Simulation summary

When the (11-20) surface of CaCu3 (R-3m, No. 166) (film 6.2 angstroms in thickness) is calculated with MVS (remark: doubtful), the WF is 3.86 eV.
When V2MoAu (P4/nmm, No. 129) is calculated with PET-OMat-S (machine-learned potential) (remark: without LO-TO splitting), the highest optical phonon frequency at Γ is 289 cm⁻¹.
We ran r²SCAN+rVV10 on the (100) surface of Ni2HfGe2 (I4/mmm, No. 139) (film 5.7 angstroms in thickness) and found that its E_surf is 2.20 J m-2.
When Hf2Zr3Al (Amm2, No. 38) is calculated with r2SCAN meta-GGA, the average distance from Zr to its 12 nearest neighbors is 3.142 Å.
We ran HSE06 hybrid DFT on a neutral tellurium monovacancy (V_Te) (site 2 of 4) in Sn2Ge3SeTe4 (Cm, No. 8) (30 atoms per supercell, pure elements as reference) (remark: doubtful: it includes the strain energy of another functional's geometry) and found that its E_form is 2.38 eV.
We ran rev-vdW-DF2 on neutral antisite germanium on the gallium sublattice (Ge_Ga) in V5GaGe2 (C2/c, No. 15) (32-atom host supercell) and found that its electronic density of states near the Fermi level (within about 0.4 eV) is 0.830 states/eV per atom.
When a neutral strontium monovacancy (V_Sr) in SrCaNI (R3m, No. 160) (28-atom host supercell) is calculated with r2SCAN meta-GGA, the net magnetic moment of the simulation cell (spin only) is 2 μB and the maximum site-projected spin moment is 0.581 μB.
We ran DFT (PBEsol) on oxygen-site hydrogen (H_O) (2-fold site) in MgV2O6 (C2/m, No. 12) (1 of 36 replaced) (remark: doubtful: this method may have relaxed the cell to another structure than the given one) and found that its lattice constant a is 9.752 Å, its c is 6.934 Å, its average distance from the impurity site to its closest neighbour is 1.686 Å and its volume change per atom is -1.760 %.
We ran r2SCAN meta-GGA on a neutral Te interstitial in MgZn7SeTe7 (Cm) (32-atom cell, from the pure elements) and found that its E_form is 2.72 eV.
We ran r2SCAN meta-GGA on Zr5RhZn4 (P4/mmm) and found that its mean atomic volume is 18.2 Å³/atom.
We ran r2SCAN meta-GGA on LaRh2Zn5 (Immm) and found that its theoretical energy band gap is 0.00 eV.
When HfSnS2Te2 (Cm, No. 8) is calculated with DFT (PBEsol), the electronic density of states near the Fermi level (within about 0.4 eV) is 0.323 states/eV per atom.
When Cd2Hg4Se3S3 (P1) is calculated with SOGGA11, the mean atomic volume is 30.3 Å³/atom.
We ran DFT (PBEsol) on the (100) surface of LaAg4Al2 (I4/mmm, No. 139) (film 3.5 angstroms in thickness) and found that its WF is 4.30 eV.
When the (11-20) surface of RbKAg2Te2 (P-3m1, No. 164) (film 9.5 angstroms in thickness) is calculated with SG4, the electron affinity χ is 2.71 eV.
When tantalum-site vanadium in TaCoSi (F-43m, No. 216) (1 of 8 replaced) is calculated with r2SCAN meta-GGA, the substitution energy is 0.40 eV.